Calculated properties

diamond cubic silicon (#227), substitutional Zn atom adjacent to a F interstitial defect, charge 0, Cs symmetry, atom: the defect's F, with 1 Si and 1 Zn as neighbours by r2SCAN -> valence angle ∠(Si–F–Zn) 152 °